Computed values

Calculations on a free-standing (110) film of 6 cation layers cut from tetragonal (P42/nmc) ZrO2 (indexed on a 3.6 × 3.6 × 5.2 Å cell, with 1 NH3 taken up on each face per 26 Å² cell) with r2SCAN+rVV10 (remark: not checked against measurements; it may have no barrier to the lower form; sensitive to the arrangement of H; only metastable) yield a ⟨d(OH–cation)⟩ for OH shared by 2 cations (higher-vacuum-level surface) of 2.14 Å and an average Bader charge q(OH) at sites with 2 nearest-neighbour cations on the face of higher vacuum level of -0.68 e.
With r2SCAN+rVV10, we obtain for a free-standing (010) film of 6 cation layers cut from polar orthorhombic (Pca21) Hf0.5Zr0.5O2 (polar axis c, Hf and Zr in alternate planes, with 1 H2O taken up on each face per 27 Å² cell) (remark: not checked against measurements) a mean surface M–(μ_2-OH) distance of 2.10 Å and an average Bader charge of surface OH bonded to 2 cations of -0.66 e.
Calculations on a free-standing (-111) slab of monoclinic (P21/c) HfO2 with 8 cation layers (H2O adsorbed on both faces, 4 per 44 Å² on each) with r2SCAN+rVV10 (remark: not checked against measurements) yield a mean surface M–(μ_2-OH) distance of 2.16 Å, an average Bader charge of surface OH bonded to 2 cations of -0.69 e, an average net Bader charge of surface H2O not coordinated to any cation of -0.01 e, an average bond length d_avg between surface H2O and its 1 coordinating cation of 2.31 Å and a mean Bader charge of surface μ_1-H2O of 0.01 e.